DFT results

| Compound | Symmetry | Functional | Formation energy [eV per atom] |
|---|---|---|---|
| YRh₃Ga₂ | #191 | r2SCAN+rVV10 | -0.82 |